The reaction Hf(NEtMe)4 → C12H31HfN4* + H* (by C-H scission; Hf(NEtMe)4 = tetrakis(ethylmethylamido)hafnium) at a full inhibitor layer of bis(dimethylamino)dimethylsilane (bound by SiMe2(NMe2)2 → SiC6H17N2* + ½ H2; 1.9 per nm²), less one molecule per cell, on clean (0001) facet of Ru (supercell area of 1.57 nm²) was studied in r2SCAN+rVV10, where its Bader charge of the reacting Ru atom at the transition state equals -0.01 e, its Bader charge of the reacting C atom at the transition state equals 0.53 e and its Bader charge of the reacting H atom at the transition state equals -0.21 e.